HfI4 adsorbed on Si(111), with one H on each top Si atom (coverage 0.87 per nm², intact) was studied in HSE06-D3//r2SCAN+rVV10 (remark: not checked against measurements), where its adsorption energy, defined as E(adsorbate/surface) − E(surface) − E(free adsorbate) equals -0.75 eV.